Simulation summary

Nb2Zr3C5 (I4/mmm), under an applied pressure of 5 GPa by PET-MAD-S 1.6 (machine-learned potential) → V/N 12 Å³/atom
NbVO4 (Pmn21) by GGA-PBEsol → V/N 11 Å³/atom
ordered AlP0.6As0.4 (R3m), +2% strain applied along the [0001] axis by GFN1-xTB (tight binding) → V/N 22 Å³/atom
Cd3BeO4 (Cm) by MACE-MPA-0 (machine-learned potential) → V/N 14 Å³/atom